First-principles data

r²SCAN+D3(BJ) predicts that In substituting for Cd (next to 1 S and 3 Se) in Mg2Cd2S3Se in P3m1, no. 156 (site fraction 1/8) has a substitutional energy of 1.23 eV.
PET-MAD-S 1.6 (machine-learned potential) gives Sr substituting for W in hexagonal tungsten disilicide in P6222, no. 180 (site fraction 1/9) a substitutional energy of 4.63 eV.
PET-OMat-S (machine-learned potential) predicts that Zr substituting for Nb (site 1 of 2) in CoNb3S6 in P6322, no. 182 (site fraction 1/12) has a substitutional energy of -0.87 eV.
PET-OMat-S (machine-learned potential) gives Ti substituting for Hf (site 2 of 4) in Hf4N3 in R3m, no. 160 (site fraction 1/16) a substitutional energy of 0.00 eV.
r²SCAN predicts that Co substituting for Ni (next to 4 Fe, 4 Mn and 4 Ni) in Mn2Fe3Ni3 in P4mm (1 in 12) (remark: doubtful) has a substitutional energy of 0.23 eV.
PET-MAD-S 1.6 (machine-learned potential) predicts that La substituting for Ba in SrSi2-type barium disilicide (site fraction 1/8) has a substitutional energy of -0.10 eV.
MACE-MPA-0 (machine-learned potential) predicts that Li substituting for Mg in MgZn2S2Te in Imm2 (1 in 5) has a substitutional energy of 0.22 eV.
r²SCAN+SOC gives Si substituting for Al (site 2 of 3) in La2PtCu3Al4 in P-4m2, no. 115 (site fraction 1/16) a substitutional energy of -0.21 eV.
r²SCAN gives Au substituting for Sn in RuSn2 in I4/mcm, no. 140 (site fraction 1/16) a substitutional energy of 0.79 eV.
GGA-PBEsol predicts that Ir substituting for Pt in Hf6PtSn in Pm-3, no. 200 (site fraction 1/4) has a substitutional energy of 0.57 eV.
PET-MAD-S 1.6 (machine-learned potential) predicts that Bi substituting for Sn (next to 3 Ge and 1 Si) in Si2GeSn in P3m1, no. 156 (site fraction 1/12) has a substitutional energy of 0.83 eV.
optPBE-vdW predicts that Ge substituting for C (site 4 of 6) in Zr2Ta2AlC3 in P3m1, no. 156 (site fraction 1/24) has a substitutional energy of 4.02 eV.
PET-OMAD-S (machine-learned potential) predicts that Pb substituting for Sn (next to 8 In and 4 Sn) in In4Sn5 in I4/mmm, no. 139 (site fraction 1/15) has a substitutional energy of 0.02 eV.
r²SCAN gives Ti substituting for Sc (site 2 of 3) in Sc3InAl2N6 in Pm, no. 6 (site fraction 1/6) a substitutional energy of 1.23 eV.
r²SCAN predicts that Pt substituting for Cu in Ag5Cu in Amm2, no. 38 (site fraction 1/6) has a substitutional energy of -0.61 eV.
GGA-PBEsol gives Mo substituting for Ti (site 2 of 2) in D024 TiPd3 (site fraction 1/12) a substitutional energy of 3.08 eV.
HSE gives Ca substituting for Cu (site 1 of 5) in Cu2WO4 in P-1, no. 2 (site fraction 1/8) a substitutional energy of -3.86 eV.
r²SCAN+rVV10 gives Se substituting for Ge in chalcopyrite zinc germanium arsenide (site fraction 1/8) a substitutional energy of 2.02 eV.
HSE predicts that Si substituting for Ge in YRu2Ge2 in I4/mmm, no. 139 (site fraction 1/10) (remark: doubtful: it includes the strain energy of another functional's geometry) has a substitutional energy of -0.70 eV.
GGA-PBEsol predicts that Li substituting for Si (site 2 of 3) in HP2-silicon disulfide (site fraction 1/12) has a substitutional energy of 1.68 eV.
DFT-LDA predicts that Mn substituting for Ta (6-fold site) in Zr2Ta4C5Si in Pm, no. 6 (site fraction 1/8) (remark: doubtful: it includes the strain energy of another functional's geometry) has a substitutional energy of 3.58 eV.
PET-OMat-S (machine-learned potential) gives Pb substituting for In in Au2CuIn in I-4m2, no. 119 (site fraction 1/9) a substitutional energy of 0.90 eV.
r²SCAN+rVV10 predicts that Ga substituting for Sn in SnPSe3 in P21/c, no. 14 (site fraction 1/8) has a substitutional energy of 0.94 eV.
r²SCAN gives Na substituting for Ca (9-fold site) in Ca2MgAsSb in Cmc21, no. 36 (site fraction 1/12) a substitutional energy of 1.92 eV.
PET-OMAD-S (machine-learned potential) predicts that Ge substituting for Si in wurtz-stannite MgCu2SiS4 (site fraction 1/4) has a substitutional energy of 0.91 eV.
vdW-DF3-opt2 gives Ta substituting for Zn in zinc oxide (ZnO) (site fraction 1/18) a substitutional energy of 0.66 eV.
MACE-MPA-0 (machine-learned potential) predicts that As substituting for S in Ag2HgSnS2Se2 in C2, no. 5 (site fraction 1/8) has a substitutional energy of 0.79 eV.
r²SCAN predicts that V substituting for Al in Al2O3 in Pbcn (1 in 16) has a substitutional energy of 1.91 eV.
r²SCAN predicts that Hf substituting for Zr (14-fold site) in Zr6RuBi2 in P31m (1 in 18) has a substitutional energy of 0.08 eV.
r²SCAN gives Te substituting for Bi in trirutile-type MgBi2O6 (site fraction 1/8) a substitutional energy of -1.14 eV.
r²SCAN+rVV10+SOC predicts that Pb substituting for In in LaInPo2 in Amm2, no. 38 (site fraction 1/6) (remark: doubtful: it includes the strain energy of another functional's geometry) has a substitutional energy of 0.64 eV.
PET-OMAD-S (machine-learned potential) predicts that Cd substituting for Ag (site 1 of 2) in Ag6InSb in P-6m2, no. 187 (site fraction 1/18) has a substitutional energy of -0.03 eV.